Calculated properties

IrPt2CuAl8 in C222; DFT-r2SCAN; unit-cell parameter a 5.247 Å; unit-cell parameter b 8.385 Å; lattice constant c 8.547 Å
Ti3AsN in Cmcm, Vac_As[0], 30-atom cell; DFT-r2SCAN; avg. 1NN radial relaxation around the defect (+ outward, − inward) -0.011 Å; maximum host-atom displacement 0.112 Å
Pd8Sn in I4/mmm, (110) face, 17.6 Å film; TM; density of states within about 0.2 eV of the Fermi energy 1.111 states/eV per atom
Bi2OS2 in C2/m, freestanding sheet, 1 layer; r2SCAN+rVV10; conduction band minimum below the vacuum level 3.25 eV
Ba5SSe4 in Immm, P_Se (site 2 of 2), 1 in 20; DFT-r2SCAN; net magnetic moment of the simulation cell (spin only) 1 Bohr magnetons; highest spin magnetic moment among all atomic sites 0.705 Bohr magnetons
CsNaPtAs2 in Cmcm; DFT-HSE06; calculated minimum direct energy gap 1.617 eV
Zr6RhAs2 in P31m, N_i[0], 27-atom cell, from the pure elements; DFT-PBEsol; defect formation enthalpy ΔHf -1.58 eV
Sc3GaCN in P-3m1, W_Sc (next to 3 C), 1 in 18; DFT-r2SCAN; unit-cell parameter a 3.246 Å; lattice constant c 19.45 Å; ⟨d⟩ from the doped site to its 3 NNs 1.970 Å; change in average atomic volume -1.552 %